Q: What does r2SCAN give for In2ZrY (space group Cmmm, orthorhombic)?
A: The average Bader volume of Y is 17.4 Å³, the average Bader volume of Zr is 20.3 Å³ and the average Bader volume of In is 29.1 Å³.

Q: What does r2SCAN give for Zn2Au8Ni (space group C2/m, monoclinic)?
A: The average Bader volume of Ni is 11.7 Å³, the average Bader volume of Au is 18.1 Å³ and the average Bader volume of Zn is 11.2 Å³.

Q: What does r²SCAN+rVV10 give for CaSn4Se5 (space group Immm)?
A: The average Bader volume of Ca is 14.2 Å³, the average Bader volume of Sn is 23.6 Å³ and the average Bader volume of Se is 32.0 Å³.

Q: What does r2SCAN give for Sn2In3CoSc3 (space group P-62m, hexagonal)?
A: The average Bader volume of Sc is 13.1 Å³, the average Bader volume of Co is 18.0 Å³, the average Bader volume of In is 23.3 Å³ and the average Bader volume of Sn is 33.2 Å³.

Task: estimate the r²SCAN+U result for V2MgK3F9 (space group P-3m1, trigonal).
Answer: average Bader volume of K 17.9 Å³, average Bader volume of Mg 4.4 Å³, average Bader volume of V 9.9 Å³ and average Bader volume of F 14.0 Å³

Q: What does r²SCAN+rVV10 give for GaBa2TeS5 (space group Cmc21, orthorhombic)?
A: The average Bader volume of Ba is 26.0 Å³, the average Bader volume of Ga is 13.3 Å³, the average Bader volume of Te is 24.1 Å³ and the average Bader volume of S is 29.6 Å³.

Task: estimate the r2SCAN result for UCeNa2S4 (space group P2/m, monoclinic).
Answer: average Bader volume of Na 9.6 Å³, average Bader volume of Ce 20.4 Å³, average Bader volume of U 21.4 Å³ and average Bader volume of S 33.7 Å³

Q: What does r²SCAN+U+rVV10 give for Mn2F7 (space group C2/c, monoclinic)?
A: The average Bader volume of Mn is 7.0 Å³ and the average Bader volume of F is 14.0 Å³.

Q: What does r2SCAN give for Pt5SrSi3 (space group Cmcm, orthorhombic)?
A: The average Bader volume of Sr is 18.4 Å³, the average Bader volume of Pt is 21.2 Å³ and the average Bader volume of Si is 10.8 Å³.

Q: What does r²SCAN+U give for PtNiBiO6 (space group P42nm, tetragonal)?
A: The average Bader volume of Bi is 13.1 Å³, the average Bader volume of Ni is 8.5 Å³, the average Bader volume of Pt is 11.8 Å³ and the average Bader volume of O is 11.9 Å³.

Task: estimate the r2SCAN result for AlNbMn2 (space group Fm-3m, cubic).
Answer: average Bader volume of Mn 15.1 Å³, average Bader volume of Nb 16.8 Å³ and average Bader volume of Al 13.1 Å³

Task: estimate the r2SCAN result for Sn4AgRh (space group I4/mcm, tetragonal).
Answer: average Bader volume of Rh 19.2 Å³, average Bader volume of Ag 19.2 Å³ and average Bader volume of Sn 23.0 Å³

Task: estimate the r²SCAN+rVV10 result for ZnCs2Se2 (space group Ibam, orthorhombic).
Answer: average Bader volume of Cs 39.8 Å³, average Bader volume of Zn 13.9 Å³ and average Bader volume of Se 40.3 Å³

Task: estimate the r²SCAN+rVV10 result for C11H19NO (space group P-1, triclinic).
Answer: average Bader volume of C 8.6 Å³, average Bader volume of H 6.8 Å³, average Bader volume of O 17.5 Å³ and average Bader volume of N 13.7 Å³

Task: estimate the r²SCAN+U result for Cs2NaCeBr6 (space group Fm-3m).
Answer: average Bader volume of Cs 43.5 Å³, average Bader volume of Na 9.2 Å³, average Bader volume of Ce 20.4 Å³ and average Bader volume of Br 44.1 Å³

Task: estimate the r2SCAN result for Cu3K3As2 (space group R-3m, rhombohedral).
Answer: average Bader volume of K 21.6 Å³, average Bader volume of Cu 20.2 Å³ and average Bader volume of As 35.0 Å³